Computed values

the reaction MoCp(CO)2(NO)* → MoCp(CO)2* + NO* on Mo(110) precovered with 1.1 (Cp) per nm², 1.75 nm² cell
functional: RPBE//rev-vdW-DF2
remark: only an estimate, as no saddle converged
transition-state energy referenced to the vapor-phase reactant: -2.97 eV

bond scission CH3CH2OH(a) → CH3CHOH(a) + H(a) on Ru(0001) with an ethylbenzene adlayer of 1.3 molecules/nm², 1.59 nm² cell, PhEt: ethylbenzene
functional: RPBE//rev-vdW-DF2
remark: any barrier to entering the layer is left out
transition-state energy referenced to the vapor-phase reactant: 1.42 eV

the reaction SiH3Cl* → SiH3* + Cl* on Si-terminated tetragonal MoSi2(112) precovered with 12.1 O per nm², 1.24 nm² cell
functional: r²SCAN+rVV10//rev-vdW-DF2
remark: the same calculation in rev-vdW-DF2 missed its lab check on clean surfaces' barriers; the layer has a lower arrangement that the search missed; the surface itself rearranges; may include a further rebuilding of the surface
transition-state energy referenced to the vapor-phase reactant: 0.76 eV

CO2* → CO* + O* on the Si-terminated TaSi2(10-12) surface
functional: rev-vdW-DF2
remark: this method missed its lab check
transition-state energy referenced to the vapor-phase reactant: -0.16 eV

elementary step NH3(ad) → NH2(ad) + H(ad) on acac-modified Rh(111) (ligand density 1.9 nm⁻²), 1.57 nm² cell, acac: acetylacetonate
functional: optB88-vdW//rev-vdW-DF2
remark: the same calculation in rev-vdW-DF2 missed its lab check on clean surfaces' barriers; any barrier to entering the layer is left out
transition-state energy referenced to the vapor-phase reactant: 0.25 eV

cleavage of adsorbed SiCl2F2 into adsorbed SiCl2F and one F adatom on the Si-terminated (021) face of TiSi2 in the C49 structure (lattice constants ordered a < c < b)
functional: RPBE//rev-vdW-DF2
transition-state energy referenced to the vapor-phase reactant: 1.29 eV

reaction N2* → 2 N* on Al-terminated θ-CuAl2(001)
functional: optB88-vdW//rev-vdW-DF2
remark: the same calculation in rev-vdW-DF2 missed its lab check
transition-state energy referenced to the vapor-phase reactant: 0.09 eV

reaction Ir(MeCp)(cod)* → Ir(cyclo[CCH2CH2CHCHCH2CH2CH])(MeCp)* + H* on Ir(111) precovered with 1.2 (MeCp) per nm², 1.61 nm² cell, cod: 1,5-cyclooctadiene
functional: rev-vdW-DF2
remark: this method missed its lab check on clean surfaces' barriers; the barrier may be too high, as the path starts above the reactants' lowest state; any barrier to entering the layer is left out
transition-state energy referenced to the vapor-phase reactant: -0.39 eV

decomposition of AlH(CH3)2* to Al(CH3)2* + H* over Al/Ni-terminated NiAl(110) in the presence of coadsorbed CO (8.5 nm⁻²), slab cell with a surface area of 0.94 nm²
functional: rev-vdW-DF2
remark: this method missed its lab check on clean surfaces' barriers; any barrier to entering the layer is left out
transition-state energy referenced to the vapor-phase reactant: -0.65 eV

dissociation of Si3H8* into SiH3SiH2SiH2* and H* on the Si-terminated TiSi(210) surface (lattice parameters b < c < a)
functional: optB88-vdW//rev-vdW-DF2
remark: the same calculation in rev-vdW-DF2 missed its lab check; it probably has a faster way to split
transition-state energy referenced to the vapor-phase reactant: -1.94 eV

Al(acac)I2* → AlI2* + acac* on the Al/Co-terminated CoAl(110) surface, acac: acetylacetonate
functional: optB88-vdW//rev-vdW-DF2
remark: the same calculation in rev-vdW-DF2 missed its lab check; the program warned about an electronic state; the barrier may be far too high, as the path may not begin at the reactant's lowest pose
transition-state energy referenced to the vapor-phase reactant: -1.69 eV